Computed values

Formula, Symmetry, Theory, C44 [GPa], Poisson's ratio (Hill), Polycrystalline longitudinal sound velocity [km/s], Transverse wave speed cT in a polycrystalline solid [km/s], Debye temperature from elastic constants [K]
BeHg2STe2, "P63mc, #186", GGA-PBEsol, 11.34, 0.359, 3.160, 1.481, 165.1